Compound	Symmetry	Case	Functional	Remark	Magnetic moment [μB/atom]	experiment
S$_3$TeVW	P3m1	on the lattice of WMoS3Te	PBEsol	-	0.10	-
AsF$_3$Ni$_3$O$_4$	R3	-	PBE+U	-	0.00	-
Ru-Ag compound RuAg	R-3m	-	PBE	doubtful	0.44	-
Mn$_3$SnN (manganese tin nitride)	P-4m2	-	LAK	-	0.00	Mn3SnN (perovskite, Pm-3m): saturation moment per atom = 0.396 μB (ferromagnetic, per Mn atom)
MnPdPtNi	Pmmm	at 8 GPa	PBE	-	1.18	-
NdS (neodymium sulfide)	Fm-3m	-2.4% uniaxial strain along [001]	PBE	-	1.81	-
Fe$_3$AlSi (iron aluminum silicide)	Pm-3m	-	PBE	-	0.98	-
BaNbMnSb$_2$ (barium niobium manganese antimonide)	I-4m2	on the lattice of BaNbMnAs2	PBEsol	-	0.36	-